DFT results

With HSE06, we obtain for orthorhombic intermetallic La$_2$Ag$_3$Ni in Pmm2 a density of states within about 0.2 eV of the Fermi level of 0.612 states/eV per atom.
Calculations on Ru2NiSn in P4/mmm with LAK yield a density of states within about 0.2 eV of the Fermi level of 0.694 states/eV per atom and a mean Fermi velocity of 3.316 10⁵ m/s.